DFT results

| crystal | space group | functional | calculated electronic band gap [eV] |
|---|---|---|---|
| Nb1 Se4 W1 | P2/m | DFT (LDA) | 0.00 |
| Ni5GaAs | P4/mmm | DFT (PBEsol) | 0.00 |